At the r2SCAN meta-GGA level, GaN$_4$Sc$_2$Y in Cmmm, orthorhombic (ε$_{biax}$ = -2.4% in the (001) plane, all other strains zero) shows a lowest optical phonon at the zone centre (negative if imaginary) of 115.3 cm⁻¹.